Simulation summary

transition-state theory on HSE06-D3(BJ)//r2SCAN+rVV10 predicts that the reaction O-AlMeCl* + H2O2 → O-AlCl(OMe)* + H2O (oxidant's insertion; following O-H* + AlMe2Cl → O-AlMeCl* + CH4; the grafted Al is bonded to one O and two OH of the surface) on hydroxylated α-Al2O3(0001), with 15.3 bridging OH per nm² (1.37 nm² cell) (remark: not checked against measurements; a structure isn't fully relaxed) has a log_10 r for barrier crossing from the gas phase (r in s⁻¹ per unoccupied site, p = 1 Torr, T = 100 °C) of -3.3, a log_10 r for barrier crossing from the gas phase (r in s⁻¹ per unoccupied site, p = 1 Torr, T = 200 °C) of -2.5, a log_10 r for barrier crossing from the gas phase (r in s⁻¹ per unoccupied site, p = 1 Torr, T = 300 °C) of -2.0, a log_10 r for barrier crossing from the gas phase (r in s⁻¹ per unoccupied site, p = 1 Torr, T = 400 °C) of -1.5, a log10(k/s⁻¹) from the adsorbed state at 100 °C of 0.3 and a log10(k/s⁻¹) from the adsorbed state at 200 °C of 2.9.

transition-state theory on HSE06-D3(BJ)//r2SCAN+rVV10 gives the etch step (*Si)2(*SiCl)GeCl + HCl(g) → (*Si)(*SiCl)GeCl2 + *SiH (HCl breaking the Ge-Si back bond) on Si0.5Ge0.5(100)-2×1 with one Cl saturating the dangling bond of each dimer atom (cleavage of the 2.41 Å bond of the Ge initially coordinated by Cl at 2.16 Å and Si at 2.40, 2.41 and 2.46 Å, cell area 1.22 nm²) (remark: r2SCAN+rVV10 missed its lab check on barriers; a lower path may exist; one random arrangement of the alloy) a common logarithm of the rate in s⁻¹ per empty site for crossing the barrier from the gas at 1 Torr and 25 °C of -27.8, a common logarithm of the rate in s⁻¹ per empty site for crossing the barrier from the gas at 1 Torr and 250 °C of -14.6, a common logarithm of the rate in s⁻¹ per empty site for crossing the barrier from the gas at 1 Torr and 600 °C of -7.4, a log10(k/s⁻¹) for barrier crossing from the adsorbed state at 25 °C of -21.6 and a log10(k/s⁻¹) for barrier crossing from the adsorbed state at 250 °C of -7.5.

transition-state theory on ωB97M-V//r2SCAN+rVV10 gives the ligand transfer F* + CF3COOH → CF3COO* + HF, which hands CF3COO to a top Zn atom (originally bonded to 4 F and 1 O) on fluorinated wz-ZnO(10-10), 11.9 F nm⁻² (1.34 nm² supercell) (remark: r2SCAN+rVV10 missed its lab check on barriers; a lower path may exist; the barrier may be largely the molecule's release from another site; the products lie above the transition state; the saddle may be that of another motion; the surface is metastable, as it has a lower form) a log10 of the pseudo-first-order rate constant in s⁻¹ per free site, from the gas at 1 Torr and 150 °C of 2.9, a log10 of the pseudo-first-order rate constant in s⁻¹ per free site, from the gas at 1 Torr and 250 °C of 2.3, a log10 of the pseudo-first-order rate constant in s⁻¹ per free site, from the gas at 1 Torr and 350 °C of 1.9, a log10(k/s⁻¹) from the adsorbed state at 150 °C of 4.9, a log10(k/s⁻¹) from the adsorbed state at 250 °C of 6.4 and a log10(k/s⁻¹) from the adsorbed state at 350 °C of 7.4.

transition-state theory on ωB97M-V//r2SCAN+rVV10 with a CCSD(T) cluster correction gives the reaction SiH2Cl2(g) + H* → SiHCl2* + H2(g) (exchange with a surface group; the two bonds swap partners) at a surface Sn atom next to Ge on hydrogen-terminated Ge(001)-2×1 surface (2.56 nm² supercell) (remark: not checked against measurements; a lower path may exist) a lg(r/s⁻¹) per free surface site, gas → TS, 1 Torr, 300 °C of -17.4, a lg(r/s⁻¹) per free surface site, gas → TS, 1 Torr, 400 °C of -14.5, a lg(r/s⁻¹) per free surface site, gas → TS, 1 Torr, 500 °C of -12.3, a log10(k/s⁻¹) from the adsorbed state at 300 °C of -9.0, a log10(k/s⁻¹) from the adsorbed state at 400 °C of -5.8 and a log10(k/s⁻¹) from the adsorbed state at 500 °C of -3.4.

transition-state theory on rev-vdW-DF2//r2SCAN+rVV10 gives the reaction SiH3CH3(g) + H* → SiH2CH3* + H2(g) (exchange with a surface group; the two bonds swap partners) at a surface Si atom on hydrogen-passivated silicon (111) surface (1.15 nm² supercell) (remark: not checked against measurements) a lg(r/s⁻¹) per free surface site, gas → TS, 1 Torr, 400 °C of -13.6, a lg(r/s⁻¹) per free surface site, gas → TS, 1 Torr, 600 °C of -9.8, a lg(r/s⁻¹) per free surface site, gas → TS, 1 Torr, 800 °C of -7.4 and a lg(r/s⁻¹) per free surface site, gas → TS, 1 Torr, 1000 °C of -5.7.

transition-state theory on RPBE//r2SCAN+rVV10 gives the reaction C2H4(g) → C2H4* (addition to dangling bonds; one C atom bonds to each site) at two top atoms that face each other across a trough (bare Ge and bare Ge) on H-terminated Ge(110) except at the reaction site (1.36 nm² supercell) (remark: r2SCAN+rVV10 missed its lab check on barriers) a lg(r/s⁻¹) per free surface site, gas → TS, 1 Torr, 300 °C of 0.2, a lg(r/s⁻¹) per free surface site, gas → TS, 1 Torr, 400 °C of 0.5 and a lg(r/s⁻¹) per free surface site, gas → TS, 1 Torr, 500 °C of 0.7.

transition-state theory on HSE06-D3(BJ)//r2SCAN+rVV10 with a CCSD(T) cluster correction predicts that the etch step (*O)2(*S)SiF + H(g) → (*O)2SiHF + *S• (H• breaking the Si-S back bond, from the Si side; S in place of one of the site's O neighbours) on α-cristobalite SiO2(101) with 4.9 single silanols per nm² (1.63 nm² cell) (remark: this method missed its lab check on barriers; a lower path may exist; semilocal DFT tends to lower or remove radicals' barriers) has a common logarithm of the rate in s⁻¹ per empty site for crossing the barrier from the gas at 1 Torr and 25 °C of -6.5, a common logarithm of the rate in s⁻¹ per empty site for crossing the barrier from the gas at 1 Torr and 250 °C of -1.7 and a common logarithm of the rate in s⁻¹ per empty site for crossing the barrier from the gas at 1 Torr and 600 °C of 0.8.

transition-state theory on rev-vdW-DF2//r2SCAN+rVV10 gives the ligand transfer O* + WOF4 → O-WOF3* + F*, which hands F to a top Mo atom (originally bonded to 6 O) on MoO3(010) (α phase, bare surface) (1.29 nm² supercell) (remark: not checked against measurements; a higher saddle may lie on the way; a lower path may exist; the slab may be too thin) a log10 of the pseudo-first-order rate constant in s⁻¹ per free site, from the gas at 1 Torr and 150 °C of -8.8, a log10 of the pseudo-first-order rate constant in s⁻¹ per free site, from the gas at 1 Torr and 250 °C of -7.1, a log10 of the pseudo-first-order rate constant in s⁻¹ per free site, from the gas at 1 Torr and 350 °C of -6.0, a log10(k/s⁻¹) from the adsorbed state at 150 °C of -1.3, a log10(k/s⁻¹) from the adsorbed state at 250 °C of 1.3 and a log10(k/s⁻¹) from the adsorbed state at 350 °C of 3.0.

transition-state theory on HSE06-D3(BJ)//r2SCAN+rVV10 gives the etch step CH3Cl(g) → CH3 (on 1 P) + Cl (on 1 Ga) (CH3Cl breaking its C-Cl bond) on pristine GaP(110) surface (1.25 nm² supercell) (remark: not checked against measurements) a log10 of the pseudo-first-order rate constant in s⁻¹ per free site, from the gas at 1 Torr and 25 °C of -1.5, a log10 of the pseudo-first-order rate constant in s⁻¹ per free site, from the gas at 1 Torr and 250 °C of -0.1, a log10 of the pseudo-first-order rate constant in s⁻¹ per free site, from the gas at 1 Torr and 600 °C of 0.8, a log10(k/s⁻¹) from the adsorbed state at 25 °C of -0.9, a log10(k/s⁻¹) from the adsorbed state at 250 °C of 4.6 and a log10(k/s⁻¹) from the adsorbed state at 600 °C of 7.6.

transition-state theory on ωB97M-V//r2SCAN+rVV10 predicts that the reaction NH3(g) → NH2* + H* (dissociative adsorption; NH2 goes to the In atom and H to the As atom) at two bonded surface atoms (bare In and bare As) on clean InAs(110) (1.57 nm² cell) (remark: r2SCAN+rVV10 missed its lab check on barriers) has a lg(r/s⁻¹) per free surface site, gas → TS, 1 Torr, 400 °C of -4.7, a lg(r/s⁻¹) per free surface site, gas → TS, 1 Torr, 550 °C of -3.3, a lg(r/s⁻¹) per free surface site, gas → TS, 1 Torr, 700 °C of -2.2, a log10(k/s⁻¹) from the adsorbed state at 400 °C of -2.5, a log10(k/s⁻¹) from the adsorbed state at 550 °C of 0.4 and a log10(k/s⁻¹) from the adsorbed state at 700 °C of 2.4.

transition-state theory on r2SCAN+rVV10 predicts that the reaction Co(CO)3(NO) → Co(CO)2(NO)* + CO (neutral ligand's displacement) on β-Si3N4(0001) substrate with reactive-site densities of 6.0 NH2/nm² and 6.0 NH/nm² (1.50 nm² supercell) (remark: not checked against measurements; a higher saddle may lie on the way) has a lg(r/s⁻¹) per free surface site, gas → TS, 1 Torr, 100 °C of -8.6, a lg(r/s⁻¹) per free surface site, gas → TS, 1 Torr, 200 °C of -6.6, a lg(r/s⁻¹) per free surface site, gas → TS, 1 Torr, 300 °C of -5.2, a lg(r/s⁻¹) per free surface site, gas → TS, 1 Torr, 400 °C of -4.2, a log10(k/s⁻¹) from the adsorbed state at 100 °C of -1.9 and a log10(k/s⁻¹) from the adsorbed state at 200 °C of 1.2.

transition-state theory on RPBE//r2SCAN+rVV10 gives the ligand transfer F* + SiCl3(CH3) → Cl* + SiFCl2(CH3), which hands Cl to a top Mg atom (originally bonded to 5 F) on MgF2 surface with (110) orientation (1.58 nm² supercell) (remark: r2SCAN+rVV10 missed its lab check on barriers) a log10 of the pseudo-first-order rate constant in s⁻¹ per free site, from the gas at 1 Torr and 150 °C of -12.0, a log10 of the pseudo-first-order rate constant in s⁻¹ per free site, from the gas at 1 Torr and 250 °C of -9.6 and a log10 of the pseudo-first-order rate constant in s⁻¹ per free site, from the gas at 1 Torr and 350 °C of -8.0.

transition-state theory on rev-vdW-DF2//r2SCAN+rVV10 gives the reaction H2 → H* + H* (dissociative adsorption) on clean Ag(111) (1.15 nm² supercell) (remark: r2SCAN+rVV10 missed its lab check on barriers) a lg(r/s⁻¹) per free surface site, gas → TS, 1 Torr, 100 °C of -10.1, a lg(r/s⁻¹) per free surface site, gas → TS, 1 Torr, 200 °C of -7.0, a lg(r/s⁻¹) per free surface site, gas → TS, 1 Torr, 300 °C of -5.0 and a lg(r/s⁻¹) per free surface site, gas → TS, 1 Torr, 400 °C of -3.6.

transition-state theory on HSE06-D3(BJ)//r2SCAN+rVV10 gives the ligand transfer F* + CH3COCl → Cl* + CH3COF, which hands Cl to a top Li atom (originally bonded to 5 F) on LiF(100) (1.18 nm² cell) (remark: r2SCAN+rVV10 missed its lab check on barriers; a lower path may exist; the saddle may be that of another motion) a log10 of the pseudo-first-order rate constant in s⁻¹ per free site, from the gas at 1 Torr and 150 °C of -9.4, a log10 of the pseudo-first-order rate constant in s⁻¹ per free site, from the gas at 1 Torr and 250 °C of -7.4, a log10 of the pseudo-first-order rate constant in s⁻¹ per free site, from the gas at 1 Torr and 350 °C of -6.1, a log10(k/s⁻¹) from the adsorbed state at 150 °C of -3.2, a log10(k/s⁻¹) from the adsorbed state at 250 °C of -0.3 and a log10(k/s⁻¹) from the adsorbed state at 350 °C of 1.7.

transition-state theory on r2SCAN+rVV10 predicts that the reaction O-H* + Si2Cl6 → O-Si(SiCl3)Cl2* + HCl (first ligand exchange; SiCl3 = trichlorosilyl) on OH-saturated 4H-SiC(0001) surface, one OH per top Si (cell area 0.98 nm²) (remark: this method missed its lab check on barriers; on the hexagonally stacked one of this polytype's two terraces) has a log_10 r for barrier crossing from the gas phase (r in s⁻¹ per unoccupied site, p = 1 Torr, T = 100 °C) of -18.1, a log_10 r for barrier crossing from the gas phase (r in s⁻¹ per unoccupied site, p = 1 Torr, T = 200 °C) of -14.5, a log_10 r for barrier crossing from the gas phase (r in s⁻¹ per unoccupied site, p = 1 Torr, T = 300 °C) of -12.0, a log_10 r for barrier crossing from the gas phase (r in s⁻¹ per unoccupied site, p = 1 Torr, T = 400 °C) of -10.3, a log10(k/s⁻¹) from the adsorbed state at 100 °C of -12.2 and a log10(k/s⁻¹) from the adsorbed state at 200 °C of -7.2.

transition-state theory on RPBE//r2SCAN+rVV10 gives the ligand transfer F* + HBr → Br* + HF, which hands Br to a top Al atom (originally bonded to 6 F) on α-AlF3(01-12) at its sixfold-coordinated site (1.92 nm² supercell) (remark: r2SCAN+rVV10 missed its lab check on barriers; a higher saddle may lie on the way; a lower path may exist) a log10 of the pseudo-first-order rate constant in s⁻¹ per free site, from the gas at 1 Torr and 150 °C of -9.0, a log10 of the pseudo-first-order rate constant in s⁻¹ per free site, from the gas at 1 Torr and 250 °C of -6.9, a log10 of the pseudo-first-order rate constant in s⁻¹ per free site, from the gas at 1 Torr and 350 °C of -5.4, a log10(k/s⁻¹) from the adsorbed state at 150 °C of -0.6, a log10(k/s⁻¹) from the adsorbed state at 250 °C of 2.0 and a log10(k/s⁻¹) from the adsorbed state at 350 °C of 3.8.

transition-state theory on rev-vdW-DF2//r2SCAN+rVV10 predicts that the reaction Sb(CH3)3(g) → Sb(CH3)2* + CH3* (dissociative adsorption) at two atoms of one trimer (bare As and bare As) on (111)B-oriented GaAs with a clean 2×2 surface (1.66 nm² supercell) (remark: r2SCAN+rVV10 missed its lab check on barriers; a lower path may exist) has a lg(r/s⁻¹) per free surface site, gas → TS, 1 Torr, 400 °C of -11.7, a lg(r/s⁻¹) per free surface site, gas → TS, 1 Torr, 550 °C of -9.0, a lg(r/s⁻¹) per free surface site, gas → TS, 1 Torr, 700 °C of -7.2, a log10(k/s⁻¹) from the adsorbed state at 400 °C of -3.2, a log10(k/s⁻¹) from the adsorbed state at 550 °C of 0.0 and a log10(k/s⁻¹) from the adsorbed state at 700 °C of 2.1.

transition-state theory on r2SCAN+rVV10 predicts that the reaction SiH2Cl2(g) + NH2* → NH(SiH2Cl)* + HCl(g) (exchange with a surface group; the two bonds swap partners) at a surface In atom on otherwise H-covered InN(0001) (H on three top atoms in four, a neighbouring In bears H, 1.30 nm² cell) (remark: not checked against measurements; a higher saddle may lie on the way; the products lie above the transition state; the saddle may be that of another motion; the surface rearranged as it relaxed) has a lg(r/s⁻¹) per free surface site, gas → TS, 1 Torr, 400 °C of 3.4, a lg(r/s⁻¹) per free surface site, gas → TS, 1 Torr, 550 °C of 3.3, a lg(r/s⁻¹) per free surface site, gas → TS, 1 Torr, 700 °C of 3.3, a base-10 logarithm of the rate constant (s⁻¹) at 400 °C, with an intermediate as the initial state of -0.6, a base-10 logarithm of the rate constant (s⁻¹) at 550 °C, with an intermediate as the initial state of 2.1 and a base-10 logarithm of the rate constant (s⁻¹) at 700 °C, with an intermediate as the initial state of 3.9.

transition-state theory on ωB97M-V//r2SCAN+rVV10 predicts that the reaction SiH4(g) + NH2* → NH(SiH3)* + H2(g) (exchange with a surface group; the two bonds swap partners) at a surface Al atom on otherwise bare AlN(10-10) (neighbouring N site occupied by H, cell area 1.23 nm²) (remark: not checked against measurements; other bonds change too) has a lg(r/s⁻¹) per free surface site, gas → TS, 1 Torr, 1100 °C of -2.3, a lg(r/s⁻¹) per free surface site, gas → TS, 1 Torr, 1350 °C of -1.6, a lg(r/s⁻¹) per free surface site, gas → TS, 1 Torr, 1600 °C of -1.1, a log10(k/s⁻¹) from the adsorbed state at 1100 °C of 7.1 and a log10(k/s⁻¹) from the adsorbed state at 1350 °C of 8.0.

transition-state theory on r2SCAN+rVV10 predicts that the ligand transfer F* + SiHCl(CH3)2 → Cl* + SiHF(CH3)2, which hands Cl to a top Y atom (originally bonded to 3 O and 3 F) on fluorinated bixbyite Y2O3(111) with 3.1 F/nm² (1.94 nm² supercell) (remark: this method missed its lab check on barriers) has a log10 of the pseudo-first-order rate constant in s⁻¹ per free site, from the gas at 1 Torr and 150 °C of -4.6, a log10 of the pseudo-first-order rate constant in s⁻¹ per free site, from the gas at 1 Torr and 250 °C of -3.6 and a log10 of the pseudo-first-order rate constant in s⁻¹ per free site, from the gas at 1 Torr and 350 °C of -2.9.

transition-state theory on r2SCAN+rVV10 gives the etch step (*N)(*O)2Si(NH2) + H2O(g) → (*N)(*O)Si(NH2)(OH) + *OH (H2O breaking the Si-O back bond) on amorphous Si2N2O with 1.7 NH2, 3.4 OH and 3.4 NH per nm² (at the Si that starts bonded to O at 1.63, O at 1.64, N at 1.71 and N at 1.72 Å, whose 1.63 Å bond breaks, 1.18 nm² cell) (remark: this method missed its lab check on barriers; a higher saddle may lie on the way; its edge-sharing tetrahedra may be unusually reactive; one patch of a glass that a learned potential made; one site of one small amorphous model; the surface is metastable, as it has a lower form) a common logarithm of the rate in s⁻¹ per empty site for crossing the barrier from the gas at 1 Torr and 250 °C of -4.4, a common logarithm of the rate in s⁻¹ per empty site for crossing the barrier from the gas at 1 Torr and 600 °C of -1.9, a log10(k/s⁻¹) for barrier crossing from the adsorbed state at 25 °C of -12.2, a log10(k/s⁻¹) for barrier crossing from the adsorbed state at 250 °C of -1.6 and a log10(k/s⁻¹) for barrier crossing from the adsorbed state at 600 °C of 4.0.

transition-state theory on RPBE//r2SCAN+rVV10 gives the reaction O-ZnMe* + H2O → O-Zn(OH)* + CH4 (co-reactant's ligand exchange; following O-H* + ZnMe2 → O-ZnMe* + CH4; the grafted Zn is bonded to two O of the surface) on amorphous InGaZnO4 with a surface OH density of 6.9 nm⁻² (cell area 1.16 nm²) (remark: r2SCAN+rVV10 missed its lab check on barriers; a lower path may exist; one patch of a glass that a learned potential made; the barrier may be largely the molecule's release from another site) a log_10 r for barrier crossing from the gas phase (r in s⁻¹ per unoccupied site, p = 1 Torr, T = 100 °C) of -17.7, a log_10 r for barrier crossing from the gas phase (r in s⁻¹ per unoccupied site, p = 1 Torr, T = 200 °C) of -13.7, a log_10 r for barrier crossing from the gas phase (r in s⁻¹ per unoccupied site, p = 1 Torr, T = 300 °C) of -11.1 and a log_10 r for barrier crossing from the gas phase (r in s⁻¹ per unoccupied site, p = 1 Torr, T = 400 °C) of -9.3.

transition-state theory on r2SCAN+rVV10 predicts that the reaction O-Ta(NMe2)4* + H2O → O-Ta(NMe2)3(OH)* + HNMe2 (co-reactant's ligand exchange; following O-H* + Ta(NMe2)5 → O-Ta(NMe2)4* + HNMe2; the grafted Ta is bonded to one O of the surface) on hexagonal La2O3(0001) hydroxylated to 10.0 OH/nm² (1.20 nm² supercell) (remark: this method missed its lab check on barriers; a higher saddle may lie on the way; the barrier may be largely the molecule's release from another site) has a lg(r/s⁻¹) per free surface site, gas → TS, 1 Torr, 200 °C of 3.0, a lg(r/s⁻¹) per free surface site, gas → TS, 1 Torr, 300 °C of 2.8, a lg(r/s⁻¹) per free surface site, gas → TS, 1 Torr, 400 °C of 2.8, a log10(k/s⁻¹) from the adsorbed state at 100 °C of 2.3, a log10(k/s⁻¹) from the adsorbed state at 200 °C of 4.6 and a log10(k/s⁻¹) from the adsorbed state at 300 °C of 6.0.

transition-state theory on rev-vdW-DF2//r2SCAN+rVV10 predicts that the reaction O-SnMe(NMe2)2* + H2O → O-SnMe(NMe2)(OH)* + HNMe2 (co-reactant's ligand exchange; following O-H* + SnMe(NMe2)3 → O-SnMe(NMe2)2* + HNMe2; the grafted Sn is bonded to one O of the surface) on hydroxylated bixbyite In2O3(111) with 3.4 bridging OH/nm² (1.78 nm² supercell) (remark: r2SCAN+rVV10 missed its lab check on barriers; the barrier may be largely the molecule's release from another site) has a lg(r/s⁻¹) per free surface site, gas → TS, 1 Torr, 100 °C of 4.9, a lg(r/s⁻¹) per free surface site, gas → TS, 1 Torr, 200 °C of 4.1, a lg(r/s⁻¹) per free surface site, gas → TS, 1 Torr, 300 °C of 3.6, a lg(r/s⁻¹) per free surface site, gas → TS, 1 Torr, 400 °C of 3.3, a log10(k/s⁻¹) from the adsorbed state at 100 °C of 7.2 and a log10(k/s⁻¹) from the adsorbed state at 200 °C of 8.4.